First-principles data

CuGa$_{2}$AsS$_{2}$ (space group I$\bar{4}$m2, no. 119), In on the Ga site, 1 of 10 replaced / GAM / median photon energy of the optical transitions 4.515 eV